Compound  Space group  System  Functional  Result
Ta3S5Te  -  2D sheet, in-plane εxx = εyy = +2%  DFT-PBE  ΔE vs. the undeformed cell 8.798 meV atom⁻¹; average in-plane stress (tensile positive) 2.014 N/m
Hf4S3Te3Se2  -  2D sheet, in-plane εxx = εyy = -1%  DFT-PBE  ΔE vs. the undeformed cell 2.308 meV atom⁻¹; average in-plane stress (tensile positive) -0.634 N/m
B2 PdAl  Pm-3m  uniaxial [110] strain of +1.6%  MEAM (force field)  ΔE vs. the undeformed cell 1.263 meV atom⁻¹; applied uniaxial stress (σ > 0 for tension) 1.940 GPa
beta-gallium oxide  -  biaxial ε∥ = +2%, (100) plane  PET-OMat-S (machine-learned potential)  ΔE vs. the undeformed cell 5.869 meV atom⁻¹; average in-plane stress (tensile positive) 4.143 GPa
barium zirconium tin oxide (Ba2ZrSnO6)  P4/mmm  biaxial ε∥ = -1.5%, (100) plane  WC  ΔE vs. the undeformed cell 7.685 meV atom⁻¹; average in-plane stress (tensile positive) -5.827 GPa
In4S3Te3  Cm  biaxial ε∥ = -2%, (100) plane  PBE+D3(BJ)  ΔE vs. the undeformed cell 6.035 meV atom⁻¹; average in-plane stress (tensile positive) -1.644 GPa
Ti2Hf2CN3  R3m  +2% biaxial (0001) strain at constant perpendicular cell length  PET-OMat-S (machine-learned potential)  ΔE vs. the undeformed cell 15.54 meV atom⁻¹; average in-plane stress (tensile positive) 10.96 GPa
orthorhombic tridymite (silica)  C2221  +2% biaxial (001) strain at constant perpendicular cell length  DFT-PBEsol  ΔE vs. the undeformed cell 1.631 meV atom⁻¹; average in-plane stress (tensile positive) 1.154 GPa